Calculated properties

Crystal; Symmetry; Functional; Distance to the next valence band [eV]
kesterite CZGS; -; r2SCAN; 0.03
Rb8Sb2Se; Immm; r²SCAN+rVV10; 0.01
ZrSnO4; Cmmm; r2SCAN; 0.58
C26H19N3O6; C2; r²SCAN+rVV10; 0.27
CaMg2Ti2O7; Imm2; r2SCAN; 0.00
NdHO; P4/nmm; r2SCAN; 0.58
AgAl2Te3I; Cm; r²SCAN+rVV10; 0.52
cesium fluorochromate; Cc; r2SCAN; 0.00
lithium strontium orthosilicate; P3121; r2SCAN; 0.00
Tl6WO12; R-3; r2SCAN; 0.00
LiCdBO3; P-1; r2SCAN; 0.20
In2Se5; I4/m; r²SCAN+rVV10; 0.11
BiCuSe2; Pnma; r²SCAN+rVV10; 0.00
RbKAuP; P21/m; r²SCAN+rVV10; 0.70
C12H14Cl2N2; Pnnm; r²SCAN+rVV10; 0.00
RbLaZnBr6; P-31c; r²SCAN+rVV10; 0.00
C8H17N3O4S2; P21; r²SCAN+rVV10; 0.00
C5H9N9O2S; P-1; r²SCAN+rVV10; 0.04
PbGe(BO3)2; R-3; r2SCAN; 0.70
rhombohedral boron carbide; -; r2SCAN; 0.00
LiBaAgSiS4; I-4; r2SCAN; 0.98
Na4Y3BiO8; R-3m; r2SCAN; 1.32
SrZnZr2N4; Cmcm; r2SCAN; 0.00
(NH4)2PtCl6; Fm-3m; r²SCAN+rVV10; 0.00